Q: What does r²SCAN+U give for Mn2O3 [Iba2]?
A: The density is 4.96 g/cm³.
Experiment gives Mn2O3 (bixbyite, Tl2O3 type, Ia-3) a density of 5.032 g/cm³ (298 K, X-ray density).